crystal; symmetry; method; result
KPuCl6; C2/m; r2SCAN+rVV10; ΔE to next VB (same spin) 0.06 eV
CaGeSeO6; P-31c; r2SCAN; "mean net atomic charge of Ca from Bader analysis 1.69 e; mean net atomic charge of Ge from Bader analysis 2.55 e; mean net atomic charge of Se from Bader analysis 2.93 e; mean net atomic charge of O from Bader analysis -1.19 e"
C22H30CuN4O14S2; P-1; r2SCAN+rVV10; "energy above hull (E_hull) 190 meV atom⁻¹; cohesive energy per atom 4.70 eV per atom; density 1.76 g/cc"
AgMnTaS4; Imma; r2SCAN; "44 component of the elastic stiffness tensor in Voigt notation 25.2 GPa; 55 component of the elastic stiffness tensor in Voigt notation 30.6 GPa; 66 component of the elastic stiffness tensor in Voigt notation 8.5 GPa"